Compound; Space group; Case; Method; Remark; Result
Ti3Rh; Fm-3m; -; r²SCAN; not the ground state; lowest optical phonon at the zone centre (negative if imaginary) 179.4 cm⁻¹
Cu3AgCl4; I-42m; -1.6% biaxial strain in the (001) plane; GFN1-xTB (tight binding); -; lowest optical phonon at the zone centre (negative if imaginary) 54.75 cm⁻¹
Cd5S2Se3; R3m; +0.5% (0001) biaxial strain; r²SCAN; -; lowest optical phonon at the zone centre (negative if imaginary) 25.21 cm⁻¹
Cd2Zn2Se3Te; Pm; -; r²SCAN; -; lowest optical phonon at the zone centre (negative if imaginary) 34.65 cm⁻¹
ScHfNbO6; P-31c; -; r²SCAN; -; "lowest optical phonon at the zone centre (negative if imaginary) 30.03 cm⁻¹; mean electronic relative permittivity 4.880; long-wavelength refractive index (mean over directions) 2.209; birefringence (extraordinary less ordinary index) -0.241"
Li2TlAsCl6; R-3; -; MACE-MPA-0 (machine-learned potential); -; lowest optical phonon at the zone centre (negative if imaginary) 17.20 cm⁻¹
Cd2Hg2ZnSe5; R3m; +2.4% (10-10) biaxial strain; Stillinger-Weber (force field); -; lowest optical phonon at the zone centre (negative if imaginary) 31.08 cm⁻¹
ZrNbAl4; F-43m; -; PET-OMat-S (machine-learned potential); -; lowest optical phonon at the zone centre (negative if imaginary) 137.1 cm⁻¹
InHBrI; R3m; on the lattice of YHBrI; rVV10; -; lowest optical phonon at the zone centre (negative if imaginary) -223.3 cm⁻¹
Cs2CaS2O8; R-3m; -; PBEsol; -; "lowest optical phonon at the zone centre (negative if imaginary) -56.69 cm⁻¹; mean electronic relative permittivity 2.779; long-wavelength refractive index (mean over directions) 1.667; birefringence (extraordinary less ordinary index) -0.008"
PbBi2S4; R-3m; -; rVV10; -; lowest optical phonon at the zone centre (negative if imaginary) 30.69 cm⁻¹
TaMo2N; C2/m; on the lattice of TaV2N; MACE-MPA-0 (machine-learned potential); -; lowest optical phonon at the zone centre (negative if imaginary) 143.2 cm⁻¹
Na2HgTe2; P21/m; on the lattice of In2HgTe2; PET-OMat-S (machine-learned potential); -; lowest optical phonon at the zone centre (negative if imaginary) -147.8 cm⁻¹
PdNiAgIn2; P3m1; -; MACE-MPA-0 (machine-learned potential); -; lowest optical phonon at the zone centre (negative if imaginary) 75.97 cm⁻¹
silver hexafluoroantimonate (AgSbF6); R-3; -; r²SCAN; doubtful: it relaxed to a cell whose proportions differ from the given one's by over 8%; lowest optical phonon at the zone centre (negative if imaginary) 75.80 cm⁻¹
rhombohedral Sb2Te3; R-3m; +2.4% shear strain between [1-100] and [11-20]; rVV10; -; lowest optical phonon at the zone centre (negative if imaginary) 44.14 cm⁻¹
In4AlAs3Sb2; Imm2; -; PBEsol; -; lowest optical phonon at the zone centre (negative if imaginary) 32.79 cm⁻¹
TiAgCu4; F-43m; shear strain of +3% between the [001] and [110] directions; PBEsol; -; lowest optical phonon at the zone centre (negative if imaginary) 92.99 cm⁻¹
BaMgBiBr; R-3m; -; PBEsol; -; lowest optical phonon at the zone centre (negative if imaginary) 36.17 cm⁻¹
CsTlTeSe4; Cm; -; MACE-MPA-0 (machine-learned potential); -; lowest optical phonon at the zone centre (negative if imaginary) 19.80 cm⁻¹
Cu2CdSiSeTe3; Cm; under uniaxial strain of -1% in the [100] direction; PBEsol; -; lowest optical phonon at the zone centre (negative if imaginary) 41.82 cm⁻¹
CsKIn2Pb2; P4mm; -; HSE06; -; lowest optical phonon at the zone centre (negative if imaginary) 22.48 cm⁻¹
Cd4S2SeTe; R3m; -; r²SCAN; -; lowest optical phonon at the zone centre (negative if imaginary) 24.43 cm⁻¹
Mg2SnS3O; Cm; -; PET-OMAD-S (machine-learned potential); -; lowest optical phonon at the zone centre (negative if imaginary) 80.21 cm⁻¹